Simulation summary

Ca8Pd2Sn in C2/m was studied in r²SCAN, where its K_0 equals 31 GPa.

Within r²SCAN, the Ca-La-Ir compound CaLa3Ir in P-1, triclinic is found to have a K_0 of 20 GPa.